DFT results

C54 TiGe2 (space group Fddd), (010) surface, 10.7 Å film by optB88-vdW -> density of states within about 0.2 eV of the Fermi energy 0.519 states/eV per atom
ZrSeTe (space group P3m1), sheet, 1 layer by r2SCAN -> density of states within about 0.2 eV of the Fermi energy 0.181 states/eV per atom
corundum V₂O₃ (space group #167), (0001)-oriented surface, 4.7 Å film by PBE -> density of states within about 0.2 eV of the Fermi energy 0.621 states/eV per atom, spin polarization near EF 96.72 %, maximum atom-resolved spin moment 2.164 Bohr magnetons
ZrPtSi2 (space group Pmn21), (100) surface, 8.1 Å film by LDA -> density of states within about 0.2 eV of the Fermi energy 0.387 states/eV per atom
ScMnNi₂P₂ (scandium manganese nickel phosphide) (space group #26), (010)-oriented surface, 6.9 Å film by PBEsol -> density of states within about 0.2 eV of the Fermi energy 0.647 states/eV per atom, spin polarization near EF -15.14 %, maximum atom-resolved spin moment 2.743 Bohr magnetons
LaAl2Ge2 (space group P-3m1), (11-20) surface, 6.5 Å film by r2SCAN -> density of states within about 0.2 eV of the Fermi energy 0.309 states/eV per atom
V₂FePd intermetallic (space group #123) by PBE -> density of states within about 0.2 eV of the Fermi energy 1.074 states/eV per atom, ⟨vF⟩ 2.519 10⁵ m/s
MoReS₃Se (space group #6), 2D form, 2 layers by rev-vdW-DF2 -> density of states within about 0.2 eV of the Fermi energy 0.536 states/eV per atom
Ru₃Ga intermetallic (space group #194), (0001)-oriented surface, 4.4 Å film by BLYP -> density of states within about 0.2 eV of the Fermi energy 1.285 states/eV per atom, maximum atom-resolved spin moment 0.002 Bohr magnetons
TiNbRuAl2 (space group I4mm), (110) surface, 4.3 Å film by r2SCAN -> density of states within about 0.2 eV of the Fermi energy 0.529 states/eV per atom
Cr₂GaC MAX phase, (10-10)-oriented surface, 12.3 Å film by PBEsol -> density of states within about 0.2 eV of the Fermi energy 0.774 states/eV per atom, spin polarization near EF 14.43 %
TiAu₂ intermetallic (space group #139), (001)-oriented surface, 16.9 Å film by r2SCAN -> density of states within about 0.2 eV of the Fermi energy 0.676 states/eV per atom, spin polarization near EF 28.33 %, maximum atom-resolved spin moment 0.635 Bohr magnetons
LaCu₂Si₂ (lanthanum copper silicide) (space group #139) by r2SCAN -> density of states within about 0.2 eV of the Fermi energy 0.267 states/eV per atom
ordered Hf₀.₅Zr₀.₅Se₁.₅Te₀.₅ (space group #6), 2D form, 1 layer by PBE+D3(BJ) (remark: doubtful) -> density of states within about 0.2 eV of the Fermi energy 0.123 states/eV per atom
TiCoCuAl intermetallic (space group #99) by PW91 -> density of states within about 0.2 eV of the Fermi energy 0.696 states/eV per atom, ⟨vF⟩ 3.011 10⁵ m/s
La₂Pd₄CdPb intermetallic (space group #164), (10-10)-oriented surface, 8.1 Å film by PBEsol -> density of states within about 0.2 eV of the Fermi energy 0.670 states/eV per atom
rutile IrO₂, (100)-oriented surface, 4.5 Å film by PBE -> density of states within about 0.2 eV of the Fermi energy 0.971 states/eV per atom
MnP-type NiSi (space group #62), (100)-oriented surface, 5.0 Å film by PBEsol -> density of states within about 0.2 eV of the Fermi energy 0.719 states/eV per atom
Co₉Cu intermetallic (space group #38), (010)-oriented surface, 6.3 Å film by LDA -> density of states within about 0.2 eV of the Fermi energy 1.237 states/eV per atom, spin polarization near EF -79.07 %, maximum atom-resolved spin moment 1.850 Bohr magnetons
Ti₂CN (space group #166), (10-10)-oriented surface, 3.5 Å film by r2SCAN -> density of states within about 0.2 eV of the Fermi energy 0.333 states/eV per atom
rock-salt CdO, (001)-oriented surface, 20.9 Å film by PW91 -> density of states within about 0.2 eV of the Fermi energy 0.042 states/eV per atom
ZrTi₂N₃ (zirconium titanium nitride) (space group #139), (110)-oriented surface, 8.8 Å film by PBE -> density of states within about 0.2 eV of the Fermi energy 0.519 states/eV per atom
RhCo intermetallic (space group #187), (11-20)-oriented surface, 5.2 Å film by vdW-DF-cx -> density of states within about 0.2 eV of the Fermi energy 1.592 states/eV per atom, spin polarization near EF -28.55 %, maximum atom-resolved spin moment 1.970 Bohr magnetons
RuNiSi4 (space group P4/mmm), (101) surface, 12.7 Å film by r2SCAN (remark: doubtful: the cells may differ in a second way, such as a distortion that only some of them made, so their differences needn't come from the stated change) -> density of states within about 0.2 eV of the Fermi energy 0.292 states/eV per atom